Simulation summary

Within r²SCAN, ZrBe13 (space group Fm-3c) is found to have an average Zr Bader charge of 1.53 e and an average Be Bader charge of -0.12 e.
K3NaPu2O9 (space group P-3m1) was studied in r2SCAN+U, where its average K Bader charge equals 0.87 e, its average Na Bader charge equals 0.89 e, its average Pu Bader charge equals 2.73 e and its average O Bader charge equals -0.99 e.
Ba2AgTe4 (space group P-4m2) was studied in r2SCAN+rVV10, where its average Ag Bader charge equals 0.00 e, its average Ba Bader charge equals 1.37 e and its average Te Bader charge equals -0.68 e.
Within r2SCAN+U, Cs2NiPu3O12 (space group P-1) is found to have an average Cs Bader charge of 0.92 e, an average Ni Bader charge of 1.45 e, an average Pu Bader charge of 2.76 e and an average O Bader charge of -0.97 e.
Within r²SCAN, Sc2ZrZn5 (space group Amm2) is found to have an average Sc Bader charge of 1.42 e, an average Zr Bader charge of 1.28 e and an average Zn Bader charge of -0.82 e.
Within r2SCAN+rVV10, NpTeCl9 (space group P-1) is found to have an average Np Bader charge of 2.34 e, an average Te Bader charge of 1.88 e and an average Cl Bader charge of -0.47 e.
KAgTeF6 (space group P3) was studied in r²SCAN, where its average K Bader charge equals 0.91 e, its average Ag Bader charge equals 0.78 e, its average Te Bader charge equals 2.76 e and its average F Bader charge equals -0.74 e.
Within r²SCAN, AgGaO(SO4) (space group C2/c) is found to have an average Ag Bader charge of 0.76 e, an average Ga Bader charge of 2.05 e, an average S Bader charge of 4.06 e and an average O Bader charge of -1.37 e.
Within r²SCAN, CuAgAl (space group C2/m) is found to have an average Cu Bader charge of -0.77 e, an average Ag Bader charge of -0.45 e and an average Al Bader charge of 1.22 e.
Within r²SCAN, Ba3Au4Si4 (space group C2/m) is found to have an average Ba Bader charge of 1.30 e, an average Au Bader charge of -0.94 e and an average Si Bader charge of -0.03 e.
Within r2SCAN+rVV10, Cs4P2Se9 (space group C2/c) is found to have an average Cs Bader charge of 0.80 e, an average P Bader charge of 0.53 e and an average Se Bader charge of -0.47 e.
Within r2SCAN+U, Ba2CeSbO6 (space group C2/m) is found to have an average Ba Bader charge of 1.58 e, an average Ce Bader charge of 2.09 e, an average Sb Bader charge of 3.03 e and an average O Bader charge of -1.38 e.
Within r²SCAN, Pt3In2 (space group P63/mmc) is found to have an average Pt Bader charge of -0.62 e and an average In Bader charge of 0.93 e.
Within r²SCAN, YPtSi3 (space group P2/m) is found to have an average Y Bader charge of 1.73 e, an average Pt Bader charge of -2.21 e and an average Si Bader charge of 0.16 e.
Within r2SCAN+U, Ti2O3F (space group Pmn21) is found to have an average Ti Bader charge of 2.27 e, an average O Bader charge of -1.25 e and an average F Bader charge of -0.80 e.
LaNiAl2 (space group Cmcm) was studied in r²SCAN, where its average La Bader charge equals 1.31 e, its average Ni Bader charge equals -2.92 e and its average Al Bader charge equals 0.80 e.